Simulation summary

We ran MS0 on ReNiSn (P-43m, #215) and found that its net magnetic moment is 0.13 μB/atom.

We ran LDA on Ca2OsBiO6 (R-3) (-1% biaxial strain in the (0001) plane) and found that its net magnetic moment is 0.28 μB/atom.

We ran PBEsol on Y2CoNi4Si3 (P-4m2) (-1% uniaxial strain along [100]) and found that its net magnetic moment is 0.20 μB/atom.

When Ca3FeNb2O9 (P-3m1, #164) (at 3 GPa) is calculated with HSE06, the net magnetic moment is 0.27 μB/atom.

We ran PBEsol on LaMoO4 (I4_1/amd, #141) and found that its net magnetic moment is 0.16 μB/atom.

When NbVS2Se2 (P-3m1) (spins alternating (0001) planes) is calculated with PBEsol, the net magnetic moment is 0.00 μB/atom.

We ran vdW-DF-cx on VSe2 (R3m) (at 0.5 GPa) and found that its net magnetic moment is 0.29 μB/atom.

When CsUAgS3 (Cmcm, #63) is calculated with r²SCAN+SOC, the net magnetic moment is 0.32 μB/atom.

When Ag2CoNiAl4 (P4mm, #99) is calculated with PBEsol, the net magnetic moment is 0.06 μB/atom.

When IrCo4Ni3 (C2/m, #12) is calculated with SOGGA, the net magnetic moment is 1.12 μB/atom.

When Mn2FeAl5 (Amm2, #38) is calculated with r2SCAN, the net magnetic moment is 0.89 μB/atom.

We ran optB86b-vdW on CrPt12 (Im-3, #204) (remark: not the ground state) and found that its net magnetic moment is 0.09 μB/atom.

When LaIrSbO6 (P312, #149) (-1.5% biaxial strain in the (0001) plane) is calculated with vdW-DF2, the net magnetic moment is 0.11 μB/atom.

In the lab, BiFeO3 (perovskite) shows a saturation moment per atom of 0.01 μB (in a saturating field, 5 K, weak ferromagnetism of canted antiferromagnet, epitaxial film, SQUID magnetometry). When alpha-BiFeO3 (+4.5% shear strain between [1-100] and [0001]) is calculated with LDA, the net magnetic moment is 0.00 μB/atom.

When MoCo4Cu (I422, #97) is calculated with PBEsol, the net magnetic moment is 0.41 μB/atom.

When Cr2Ru (P-3m1) is calculated with rVV10 (remark: doubtful), the net magnetic moment is 0.57 μB/atom.